Simulation summary

DFT-HSE06 predicts that Ba2SrTi3O9 (space group #123) has a calculated electronic band gap of 3.14 eV.

PET-OMat-S (machine-learned potential) gives Ni3Au3Sn2 (space group #6) a mean atomic volume of 16.3 A^3/atom.

rigid-ion Morse (force field) predicts that Sr2ZrTiO6 (space group #99) has an energy relative to the Amm2 phase of 0.00 meV atom⁻¹.

vdW-DF-cx gives monoclinic HfO2 (space group P21/c) a hole conductivity effective mass (directional harmonic mean) of 2.540 m_0.

SCAN predicts that ZrTiGe2S8 (space group #71) has a calculated electronic band gap of 0.00 eV.

PET-MAD-S 1.6+D3(BJ) (machine-learned potential) predicts that Ga4Te2SeS (space group #156) has a mean atomic volume of 26.5 A^3/atom.

DFT-r2SCAN predicts that ThRu2Ge2 (space group #139) (+0.8% axial strain in the [110] direction) has a minimum optical phonon frequency ω_min at the Γ point (imaginary modes negative) of 87.60 1/cm.

EAM (force field) predicts that Co2NiCu2 (space group R3m) has an elastic constant C44 of 53.55 GPa.

DFT-PBE gives a 2D sheet of ordered InSe0.5S0.5 (+1% in-plane biaxial strain) (remark: doubtful) an ionization potential (IP) of 5.98 eV.

DFT-HSE06 gives ScSi2TaO8 (space group #119) (-1% axial strain in the [001] direction) a calculated lowest direct band-gap energy E_dir of 5.481 eV.

DFT-PBEsol predicts that Fe4O3F5 (space group #38) has a magnetic moment of 0.03 μ_B/atom.

GFN1-xTB (tight binding) gives PbSi5N8 (space group #166) (ε_biax = +0.75% in the (0001) plane) a mean atomic volume of 9.9 A^3/atom.